Calculated properties

orthorhombic ordered CdSe₀.₂₅S₀.₇₅ in Pmn2₁ / r2SCAN+rVV10 / V/N 25.8 Å3/atom
tetragonal Sc₂SiS in I4₁/amd, (100) surface plane, slab: large / the study of adsorption in HSE06 (starting from r2SCAN's structures) / HSE06-calculated hydrogen adsorption energy ΔE_H -0.28 eV
monoclinic TiSeBr in P2₁/m, (001) surface plane / r2SCAN+rVV10 / work function Φ 5.26 eV
orthorhombic V₇₂ZnGe₂₃N₂₄ in Fmm2 / r²SCAN / V/N 11.8 Å3/atom